Simulation summary

1. YSbO4 (P-1, #2): DFT (r2SCAN) minimum Sb–O interatomic distance 1.93 Å, minimum Y–O interatomic distance 2.19 Å
2. Y2Cu2Ag (Cmmm, #65): DFT (r2SCAN) shortest Cu–Cu distance 2.43 Å, minimum Cu–Ag interatomic distance 2.83 Å, minimum Y–Cu interatomic distance 2.89 Å
3. AgCoSe2 (R3m, #160): DFT (r2SCAN) minimum Co–Se interatomic distance 2.38 Å, minimum Ag–Se interatomic distance 2.54 Å
4. Y12Co5Bi (Immm, #71): DFT (r2SCAN) shortest Co–Co distance 2.16 Å, minimum Y–Co interatomic distance 2.73 Å, minimum Y–Bi interatomic distance 3.46 Å